Within r2SCAN+rVV10//rev-vdW-DF2, the reaction SiH3Cl* → SiH2Cl* + H* on Co/Si-terminated CoSi(100) precovered with 13.7 Si per nm² (1.17 nm² cell) (remark: not checked against measurements; the slab's lower magnetic state isn't used) is found to have a reaction energy with each species adsorbed separately of -1.03 eV.